Simulation summary

| compound | space group | functional | paramagnetic DMFT band gap [eV] | DMFT local moment μ$_{loc}$ (instantaneous) [Bohr magnetons] | long-lived local magnetic moment (DMFT) [Bohr magnetons] |
|---|---|---|---|---|---|
| MnRu3Si4 | R3 | PBEsol+DMFT at 600 K with a fixed double counting, paramagnetic | 0.0 | 3.18 | 2.89 |